crystal; symmetry; system; theory; remark; result; lab value
CdInAlSe4; -; sheet, on the lattice of CdInAlS4; DFT-PBE; -; calculated minimum direct band gap 0.481 eV; -
cubic perovskite TiPbO3; -; -; DFT-PBE; -; "modulus of rigidity (Hill average) 92.29 GPa; modulus of elasticity (Hill average) 235.0 GPa; single-crystal elastic constant C11 281.5 GPa; single-crystal elastic constant C12 118.4 GPa; single-crystal elastic constant C44 100.2 GPa"; "C11 234 GPa (cubic paraelectric, 783 K), C44 62 GPa (cubic paraelectric, 783 K); TiPbO3 (P4mm): Young's modulus 81 GPa (298 K)"
Co3PdGe2Si2; Pm; -; DFT-PBE; -; volume 13.3 Å³/atom; -
PtMg2Li; Fm-3m; -; revPBE; -; volume 17.0 Å³/atom; -
V2SrLi2O7; Cmcm; -; PBE+U; -; "lattice parameter a 17.60 Å; lattice constant b 5.400 Å; c 5.399 Å"; -
KZnErH6; P3m1; -; DFT-PBEsol; not the ground state; volume 9.9 Å³/atom; -
IrLi2O3; C2/m; -; DFT-PBEsol; -; "lattice parameter a 9.883 Å; lattice constant b 5.973 Å; c 5.254 Å; theoretical density 5.526 g cm⁻³; average nearest-neighbor distance ⟨dNN⟩ 1.874 Å; conventional-cell β 100.0 degrees"; -
HfGe2SiO8; C2/m; -; DFT-PBEsol; -; harmonic average of the effective mass of holes over crystal directions 1.544 m0; -
defect chalcopyrite In2CdSe4; I-4; -; vdW-DF-cx; -; calculated minimum direct band gap 0.827 eV; smallest direct gap 1.49 eV (β, absorption edge)
rock-salt NaBr; Fm-3m; -; DFT (LDA); -; "direction-averaged optical dielectric constant 3.070; isotropically averaged refractive index n(λ → ∞) 1.752; linear birefringence (e-ray index minus o-ray index) 0.000"; electronic permittivity 2.62 (NaCl structure, square of refractive index), refractive index 1.641 (at 589 nm, 298 K)
Ti2NbZrO8; C222; -; DFT-PBE; -; distance from Zr to its farthest first-shell neighbor 2.132 Å; -
AlInN2; P3m1; at 5 GPa; DFT-PBEsol; without LO-TO splitting; highest-frequency Γ mode without LO–TO splitting 737 cm-1; -
Al2SeS; R3m; -; PET-OMat-S+D3(BJ) (machine-learned potential); -; volume 22.9 Å³/atom; -
NbTiHfN3; I4mm; +3% biaxial strain in the (110) plane; DFT-PBEsol; doubtful; total energy per atom referenced to zero strain 34.73 meV per atom; -
SnGe3Se4; Pm; -1.5% uniaxial strain along [010]; HSE06@PBE; -; calculated minimum direct band gap 1.376 eV; -
SnAu2Ag; Pmm2; +2.4% uniaxial strain along [010]; PET-OMat-S (machine-learned potential); -; "total energy per atom referenced to zero strain 1.732 meV per atom; stress along the uniaxial loading direction (positive for tension) 0.719 GPa"; -
ZrW9; P-6m2; -; DFT-PBEsol; -; "theoretical density 17.58 g cm⁻³; average nearest-neighbor distance ⟨dNN⟩ 2.764 Å; lattice parameter a 2.764 Å; c 24.92 Å; ⟨dNN⟩ (W site, 12-fold coordination) 2.853 Å"; -
ScPO4; I-4; -; DFT-PBEsol; -; "theoretical density 1.787 g cm⁻³; average nearest-neighbor distance ⟨dNN⟩ 1.606 Å; lattice parameter a 5.684 Å; c 8.048 Å; ⟨dNN⟩ (Sc site, 4-fold coordination) 1.948 Å"; ScPO4 (pretulite, I41/amd): density 3.71 g/cm³ (calculated from X-ray cell)
GaNiDy; Pnma; -; DFT-PBE; -; formation energy per atom -0.65 eV atom⁻¹; -
Ta2HfC3; Cmcm; -; PET-MAD-S 1.6 (machine-learned potential); -; compression modulus 245 GPa; -
Nb2Pd3S8; Pbam; on the lattice of Pd3Nb2Se8; DFT (r2SCAN); doubtful: a control may not isolate what it is meant to, or may not be quite as described; harmonic average of the effective mass of holes over crystal directions 0.986 m0; -
PtCo6Fe; P4/mmm; +1.5% biaxial strain in the (110) plane; DFT-PBE; -; total magnetic moment per atom 1.61 μB/atom; -
PdPtFe2; Cmmm; at 2 GPa; DFT (r2SCAN); -; total magnetic moment per atom 1.73 μB/atom; -
HgMgS2; R3m; +1.5% biaxial strain in the (0001) plane; vdW-DF-cx; -; calculated minimum direct band gap 0.786 eV; -
TaS2; -; atomically thin sheet; DFT (r2SCAN); -; electronic density of states near the Fermi level (within about 0.2 eV) 0.740 states/eV per atom; -
AlGa5P6; Cm; -; DFT-PBEsol; doubtful; effective mass of electrons 0.34 m0; -
spinel CdGa2O4; Fd-3m; -; DFT-PBEsol; -; volume 11.5 Å³/atom; -
Mg3ZnTe4; P-43m; +1% biaxial strain in the (111) plane; PET-OMat-S+D3(BJ) (machine-learned potential); -; "total energy per atom referenced to zero strain 1.386 meV per atom; average in-plane stress (tensile positive) 0.679 GPa"; -
Ni; Fm-3m; spins alternating (001) planes; DFT (r2SCAN); doubtful; electronic density of states near the Fermi level (within about 0.4 eV) 1.834 states/eV per atom; -
CdZnO2; P4/mmm; -; vdW-DF-C09; -; volume 11.9 Å³/atom; -
PtPdTe4; P2/m; +2% biaxial strain in the (001) plane; PET-MAD-S 1.6 (machine-learned potential); -; "total energy per atom referenced to zero strain 3.910 meV per atom; average in-plane stress (tensile positive) 1.225 GPa"; -
Sn2Si5C2Ge5; R3m; -2% uniaxial strain along [0001]; DFT-PBE; -; mean transverse strain ε_trans 0.373 %; -